Calculated properties

- the gas-phase reaction P(NMe2)3 + HF → PF(NMe2)2 + HNMe2: transition-state theory on ωB97M-V//PBE0-D3(BJ) (remark: not checked against measurements; the barrier from the reactants' complex may be much higher) log10 of the pseudo-first-order rate constant in s⁻¹ at 100 Pa of co-reactant and 200 °C -4.2, log10 of the pseudo-first-order rate constant in s⁻¹ at 100 Pa of co-reactant and 300 °C -3.0, log10 of the pseudo-first-order rate constant in s⁻¹ at 100 Pa of co-reactant and 400 °C -2.2
- gas-phase reaction Ir(EtCp)(cod) + NH3 → Ir(NH2)(cod) + EtCpH, cod: 1,5-cyclooctadiene: transition-state theory on r2SCAN-D4//ωB97M-V (remark: not checked against measurements; the saddle lies below the separated products; a species has a lower, rearranged form; the barrier from the reactants' complex may be much higher) log10 of the pseudo-first-order rate constant in s⁻¹ at 100 Pa of co-reactant and 200 °C -13.6, log10 of the pseudo-first-order rate constant in s⁻¹ at 100 Pa of co-reactant and 300 °C -9.5, log10 of the pseudo-first-order rate constant in s⁻¹ at 100 Pa of co-reactant and 400 °C -6.7
- the gas-phase reaction Bi(NEtMe)3 + NH3 → Bi(NH2)(NEtMe)2 + HNEtMe: transition-state theory on PBE0-D3(BJ) (remark: not checked against measurements; the barrier from the reactants' complex may be much higher) log10 of the pseudo-first-order rate constant in s⁻¹ at 100 Pa of co-reactant and 200 °C -3.3, log10 of the pseudo-first-order rate constant in s⁻¹ at 100 Pa of co-reactant and 300 °C -2.3, log10 of the pseudo-first-order rate constant in s⁻¹ at 100 Pa of co-reactant and 400 °C -1.6
- gas-phase reaction TiCp2Me2 + NH3 → TiCpMe2(NH2) + CpH: transition-state theory on CCSD(T)//PBE0-D3(BJ) (remark: not checked against measurements; the barrier from the reactants' complex may be much higher) log10 of the pseudo-first-order rate constant in s⁻¹ at 100 Pa of co-reactant and 200 °C -14.1, log10 of the pseudo-first-order rate constant in s⁻¹ at 100 Pa of co-reactant and 300 °C -11.1, log10 of the pseudo-first-order rate constant in s⁻¹ at 100 Pa of co-reactant and 400 °C -8.9
- gas-phase reaction B(NEt2)3 + NH3 → B(NH2)(NEt2)2 + HNEt2: transition-state theory on ωB97M-V//PBE0-D3(BJ) (remark: not checked against measurements; the barrier from the reactants' complex may be much higher) log10 of the pseudo-first-order rate constant in s⁻¹ at 100 Pa of co-reactant and 200 °C -11.4, log10 of the pseudo-first-order rate constant in s⁻¹ at 100 Pa of co-reactant and 300 °C -9.0, log10 of the pseudo-first-order rate constant in s⁻¹ at 100 Pa of co-reactant and 400 °C -7.2
- gas-phase reaction MoCl5 + NH3 → MoCl4(NH2) + HCl: transition-state theory on ωB97M-V//PBE0-D3(BJ) (remark: not checked against measurements; the barrier from the reactants' complex may be much higher) log10 of the pseudo-first-order rate constant in s⁻¹ at 100 Pa of co-reactant and 200 °C -0.1, log10 of the pseudo-first-order rate constant in s⁻¹ at 100 Pa of co-reactant and 300 °C 0.3, log10 of the pseudo-first-order rate constant in s⁻¹ at 100 Pa of co-reactant and 400 °C 0.6
- the gas-phase reaction SiF4 + NH3 → SiF3(NH2) + HF: transition-state theory on CCSD(T)//PBE0-D3(BJ) (remark: not checked against measurements; the barrier from the reactants' complex may be much higher) log10 of the pseudo-first-order rate constant in s⁻¹ at 100 Pa of co-reactant and 200 °C -10.1, log10 of the pseudo-first-order rate constant in s⁻¹ at 100 Pa of co-reactant and 300 °C -7.8, log10 of the pseudo-first-order rate constant in s⁻¹ at 100 Pa of co-reactant and 400 °C -6.1
- gas-phase reaction Rh(allyl)3 + H2 → Rh(allyl)2H + propene: transition-state theory on ωB97M-V//PBE0-D3(BJ) (remark: not checked against measurements; oxidative addition wasn't searched) log10 of the pseudo-first-order rate constant in s⁻¹ at 100 Pa of co-reactant and 200 °C -7.0, log10 of the pseudo-first-order rate constant in s⁻¹ at 100 Pa of co-reactant and 300 °C -5.1, log10 of the pseudo-first-order rate constant in s⁻¹ at 100 Pa of co-reactant and 400 °C -3.7
- gas-phase reaction ZnH2 + H2S → ZnH(SH) + H2: transition-state theory on CCSD(T)//PBE0-D3(BJ) (remark: not checked against measurements; the barrier from the reactants' complex may be much higher) log10 of the pseudo-first-order rate constant in s⁻¹ at 100 Pa of co-reactant and 200 °C -2.7, log10 of the pseudo-first-order rate constant in s⁻¹ at 100 Pa of co-reactant and 300 °C -1.4, log10 of the pseudo-first-order rate constant in s⁻¹ at 100 Pa of co-reactant and 400 °C -0.5
- gas-phase reaction Ir(acac)(CO)2 + H2 → IrH(CO)2 + Hacac, acac: acetylacetonato: transition-state theory on r2SCAN-D4//PBE0-D3(BJ) (remark: not checked against measurements; the saddle lies below the separated products; oxidative addition wasn't searched) log10 of the pseudo-first-order rate constant in s⁻¹ at 100 Pa of co-reactant and 200 °C -9.5, log10 of the pseudo-first-order rate constant in s⁻¹ at 100 Pa of co-reactant and 300 °C -7.0, log10 of the pseudo-first-order rate constant in s⁻¹ at 100 Pa of co-reactant and 400 °C -5.3
- gas-phase reaction ZrF4 + H2O → ZrF3(OH) + HF: transition-state theory on CCSD(T)//PBE0-D3(BJ) (remark: not checked against measurements; the saddle lies below the separated products; the barrier from the reactants' complex may be much higher) log10 of the pseudo-first-order rate constant in s⁻¹ at 100 Pa of co-reactant and 200 °C 2.6, log10 of the pseudo-first-order rate constant in s⁻¹ at 100 Pa of co-reactant and 300 °C 2.7, log10 of the pseudo-first-order rate constant in s⁻¹ at 100 Pa of co-reactant and 400 °C 2.8
- gas-phase reaction Zn(OiPr)2 + HF → ZnF(OiPr) + iPrOH: transition-state theory on PBE0-D3(BJ) (remark: not checked against measurements; the saddle lies below the separated products; the reactants first form a complex; the barrier from the reactants' complex may be much higher) log10 of the pseudo-first-order rate constant in s⁻¹ at 100 Pa of co-reactant and 400 °C 6.5